Computed values

Compound; System; Theory; Remark; Shortest Mo–Mo bond length [Å]; Longest Mo-Mo bond distance [Å]; Bond length between surface Mo and adsorbate Cl [Å]; Bond length between surface Mo and adsorbate Si [Å]
bare (110)-oriented molybdenum surface; "surface Mo atom (bonded to 10 Mo, and to Cl and Si of the adsorbate; 0.2 Å above the adsorbate-free surface's top heavy atom; one of 2 alike) beside reacted SiCl4 (split into ClSi (on Mo) and 3 × Cl (on Mo)), surface coverage 0.89 nm⁻²"; r2SCAN+rVV10; other products may be lower; 2.68; 3.23; 2.62; 2.69